Within MGGAC, S_As in Pb2AsI in R3m, No. 160 (1 in 7) is found to have a density of states within about 0.4 eV of the Fermi level of 0.191 states/eV per atom.
Mg2ScZn in I4/mmm, No. 139 was studied in DFT-PBEsol, where its density of states within about 0.2 eV of the Fermi level equals 0.447 states/eV per atom, its shear modulus (Hill average) equals 35.24 GPa, its Young's modulus (Hill average) equals 87.02 GPa, its elastic constant C11 equals 97.52 GPa, its elastic constant C12 equals 24.63 GPa and its elastic constant C13 equals 44.06 GPa.
Within HSE03, Li3PrSb2 in P-3m1 is found to have a density of states within about 0.2 eV of the Fermi level of 0.711 states/eV per atom, a spin polarisation near the Fermi level of 86.89 % and a largest spin moment on one atom of 2.229 μB.
Within DFT-r2SCAN, ordered SrTa0.5Nb0.5NO2 in I4, No. 79 is found to have a hole mass (harmonic mean over directions) of 0.530 m_e, a shear modulus (Hill average) of 93.26 GPa, a Young's modulus (Hill average) of 226.7 GPa, an energy of mixing from SrNbNO2 and SrTaNO2 in the I4cm structure of 1.512 meV/atom, a Poisson's ratio (Hill average) of 0.215 and a longitudinal speed of sound in a polycrystal of 6.179 km/s.
ordered Hf2Al0.75Ga0.25N in R-3m, No. 166 was studied in SCAN+rVV10 (remark: doubtful: it includes the strain energy of another functional's geometry), where its energy of mixing from Hf2GaN and Hf2AlN in the R-3m structure equals -0.283 meV/atom.
Within DFT-HSE06, a neutral Mg vacancy in MgY3N in Pm-3m (40-atom cell, from the pure elements) (remark: doubtful: it includes the strain energy of another functional's geometry) is found to have a formation energy of 2.46 eV.
OsHBr2Cl4 in C2/m, No. 12 was studied in DFT (LDA) (remark: doubtful), where its energy of mixing from OsHBr6 and OsHCl6 in the C2/m structure equals 21.94 meV/atom.
the (110) Zr2Ta2Rh surface in I4/mmm, No. 139 (7.0 Å film) was studied in vdW-DF-C09 (remark: doubtful: it includes the strain energy of another functional's geometry), where its surface energy equals 2.53 J/m2.
Within DFT-HSE06, MgY2GeO6 in R-3, No. 148 is found to have a theoretical smallest direct gap of 6.811 eV.
The (010) surface of ScAg2Zn in Cmcm (10.2 Å film) was studied in SG4, where its work function equals 3.38 eV.
CsRbO2Cl in Cm, No. 8 was studied in DFT-r2SCAN, where its shortest distance between two atoms equals 1.334 Å.
Within HSE03, Ni substituting for Co in inverse Heusler Fe2CoSi in F-43m (1 in 8) is found to have a largest spin moment on one atom of 3.045 μB.
Within DFT-PBEsol, HgSb2SeSCl2 in Cm, No. 8 (remark: doubtful) is found to have a hole mass (harmonic mean over directions) of 0.313 m_e.
Zn_Al in Co3PtAl4 in P4/mmm, No. 123 (1 in 16) was studied in DFT-r2SCAN, where its lattice constant a equals 3.993 Å, its lattice constant c equals 6.059 Å, its mean distance from the doped site to its 13 nearest neighbours equals 2.638 Å and its change in volume per atom equals -0.059 %.
Within DFT-r2SCAN, V_I⁰ in Cs2NbCl4I2 in I4/mmm, No. 139 (36-atom cell) is found to have a mean outward shift of the defect site's first shell of neighbours of 0.268 Å and a largest shift of a host atom of 0.575 Å.
Within DFT-r2SCAN, the (10-10) HfTiGe surface in P-62m, No. 189 (12.1 Å film) is found to have a surface energy of 2.38 J/m2.
Within DFT-PBEsol, a neutral Ca-on-Rh antisite in Ca2RhIn3 in R-3m (24-atom cell, from the pure elements) (remark: doubtful: the cell, or its vacuum, may be too small for this result) is found to have a formation energy of 0.69 eV.
Within DFT-HSE06, Sc_Ta⁰ in ScHf2TaC4 in P2/m, No. 10 (32-atom cell) is found to have a density of states within about 0.4 eV of the Fermi level of 0.173 states/eV per atom.
Within OFR2, a thin (100)-oriented layer of CaZn2GaSi (about 8 Å thick (on the ordered crystal's own axes)) is found to have a work function of 3.96 eV.
the (001) InGaTe3 surface in P21/c, No. 14 (11.0 Å film) was studied in DFT-PBEsol, where its surface energy equals 0.31 J/m2.
Cd2HgTe3 in Cmc21, No. 36 was studied in PET-OMAD-S (machine-learned potential), where its elastic Debye temperature equals 141.5 K.
Within DFT-r2SCAN, V_Se⁰ (site 1 of 3) in Sc5TeSe5 in P-1, No. 2 (33-atom cell) is found to have a mean outward shift of the defect site's first shell of neighbours of 0.253 Å and a largest shift of a host atom of 0.265 Å.
Nb4Cr2RuPd in Pm, No. 6 was studied in DFT-r2SCAN, where its theoretical band gap equals 0.00 eV.
Hf10Ga6N in P-31m was studied in DFT-r2SCAN, where its lattice constant a equals 7.939 Å, its lattice constant c equals 5.662 Å, its density equals 11.91 g/cm³, its mean distance to the nearest neighbour equals 2.581 Å and its shortest distance between two atoms equals 2.305 Å.
Within DFT-PBEsol, Ag_Zn (next to 1 Ca, 1 Pd and 12 Zn) in CaPdZn11 in P-1, No. 2 (1 in 22) is found to have a density of states within about 0.4 eV of the Fermi level of 0.331 states/eV per atom.
Within PET-OMat-S (machine-learned potential), chalcopyrite copper indium ditelluride is found to have a formation energy of -0.28 eV/atom. When CuInTe2 (I-42d) is measured, the formation enthalpy is -107.1 kJ/mol.
The (010) surface of Pt3Pd2Ga in C2/m (4.2 Å film) was studied in DFT-HSE06, where its theoretical band gap equals 0.00 eV.
Within HSE12s, the (001) surface of NaCuF3 in Pnma (8.1 Å film) is found to have an ionization energy of 8.74 eV.
Within DFT-r2SCAN, Bi_Ti (site 1 of 3) in MgTi5N6 in C2/m, No. 12 (1 in 15) is found to have a substitution energy of 9.38 eV.
Within optB86b-vdW, TaWRu6 in P4/mmm is found to have a density of states within about 0.4 eV of the Fermi level of 1.033 states/eV per atom.
the (110) PtNiSb4 surface in P2/m, No. 10 (9.5 Å film) was studied in DFT-r2SCAN, where its surface energy equals 0.68 J/m2.
Within DFT-PBEsol, TaRh in P4/nmm, No. 129 is found to have a formation energy of -0.40 eV/atom.